DFT results

## triclinic C22H28MnN4O6 in P-1, No. 2
r2SCAN+rVV10 results
average Bader charge of N: -1.33 e
average Bader charge of H: 0.14 e
average Bader charge of Mn: 1.57 e
average Bader charge of C: 0.34 e
average Bader charge of O: -1.30 e

## rhombohedral Rb3Co2Cl8 in R-3m, No. 166
r2SCAN+U+rVV10 results
average Bader charge of Rb: 0.88 e
average Bader charge of Co: 1.31 e
average Bader charge of Cl: -0.66 e

## orthorhombic Ca3NiGa2 in Pnma, No. 62
DFT-r2SCAN results
average Bader charge of Ca: 1.32 e
average Bader charge of Ni: -1.11 e
average Bader charge of Ga: -1.42 e

## monoclinic CsAgNpBr5 in C2/c, No. 15
r2SCAN+U results
average Bader charge of Cs: 0.87 e
average Bader charge of Ag: 0.51 e
average Bader charge of Np: 2.00 e
average Bader charge of Br: -0.68 e

## tetragonal Au5Zn4Bi in P4/mmm, No. 123
DFT-r2SCAN results
average Bader charge of Au: -0.58 e
average Bader charge of Zn: 0.64 e
average Bader charge of Bi: 0.36 e

## cubic PdAuZnAl in F-43m, No. 216
DFT-r2SCAN results
average Bader charge of Pd: -0.96 e
average Bader charge of Au: -1.42 e
average Bader charge of Zn: 0.54 e
average Bader charge of Al: 1.84 e

## orthorhombic YSc2In in Immm, No. 71
DFT-r2SCAN results
average Bader charge of In: -2.14 e

## triclinic C11H10N2O4 in P-1, No. 2
r2SCAN+rVV10 results
average Bader charge of C: 0.48 e
average Bader charge of H: 0.24 e
average Bader charge of O: -1.25 e
average Bader charge of N: -1.35 e